CO adsorbed on Ru/Si-terminated CsCl-type RuSi(110) precovered with 14.4 Si per nm², 0.97 nm² cell
functional: rev-vdW-DF2
remark: an adsorbed state may be short-lived
shortest C-Si distance (adsorbate C, surface Si): 1.95 Å
C–O bond length in the adsorbate: 1.21 Å

Co(acac)3 adsorbed on Si-terminated CoSi2(111) precovered with 16.1 Si per nm², 1.49 nm² cell, acac: acetylacetonate
functional: rev-vdW-DF2
shortest C-Si distance (adsorbate C, surface Si): 2.02 Å
shortest O-Si distance (adsorbate O, surface Si): 1.68 Å
longest intra-adsorbate C-C bond length: 1.54 Å
longest intra-adsorbate Co-O bond length: 2.15 Å
longest intra-adsorbate C-O bond length: 1.46 Å

CH3CH on the Si/Ti-terminated C54 TiSi2(131) surface (a < b < c setting)
functional: rev-vdW-DF2
shortest C-Si distance (adsorbate C, surface Si): 1.88 Å
shortest C-Ti distance (adsorbate C, surface Ti): 2.23 Å
shortest H-Ti distance (adsorbate H, surface Ti): 2.03 Å
longest intra-adsorbate C-H bond length: 1.15 Å
adsorbate C–C bond length: 1.51 Å

CH3CH(CH2)NC(CH3)NCH(CH3)CH3 adsorbed on Co/Si-terminated CoSi(100) precovered with 15.4 Si per nm², 1.56 nm² cell
functional: rev-vdW-DF2
remark: the surface itself rearranges; the layer rearranges into a lower form than its reference; an adsorbed state may be short-lived; the layer is metastable
shortest C-Si distance (adsorbate C, surface Si): 1.92 Å
shortest N-Si distance (adsorbate N, surface Si): 1.87 Å
longest intra-adsorbate C-C bond length: 1.55 Å
longest intra-adsorbate C-N bond length: 1.49 Å